BSE on r2SCAN gives Ga3N2O2F11 in C2/m, #12 a linear dichroism of the N K edge of 25.86 Mb and a depth of the N K edge's first peak under the conduction band by the Bethe-Salpeter equation of 8.2 eV.